[RPBE] Cl diffusion along the Σ11 (113)[1-10] symmetric tilt grain boundary in fcc Ir (remark: the same calculation in r2SCAN missed its lab check): Cl_Ir–V_Ir pair migration barrier along [1-10] = 2.25 eV, Cl_Ir–V_Ir pair migration barrier along [33-2] = 3.03 eV